Simulation summary

A 2D form of Mo2 S3 Se3 W1 [#8] (layer count 1) was studied in rev-vdW-DF2 (remark: doubtful: it includes the strain energy of another functional's geometry), where its enthalpy of formation equals -0.75 eV per atom.